Simulation summary

At the B2GP-PLYP-D3(BJ)//ωB97X-D3(BJ) level, the gas-phase dissociative electron attachment e⁻ + AsMe2(NHtBu) → AsMe(NHtBu)⁻ + CH3 (remark: not checked against measurements) shows a thermochemical threshold energy at 0 K of 1.92 eV.